First-principles data

formula & space group & case & functional & remark & result \\
\hline
Ge1 Sb1 Sc1 Te4 & Cm & neutral Sc vacancy defect (site 2 of 2), 42-atom supercell, referenced to the pure elements & GGA-PBEsol & doubtful & E_form 3.95 eV \\
Ag1 F1 Ni1 O4 S1 & P-1 & neutral F vacancy defect, 32-atom supercell & PBEsol+DMFT & - & largest long-lived d-shell local moment in the paramagnetic state 1.909 μB; largest instantaneous d-shell magnetic moment 1.934 μB \\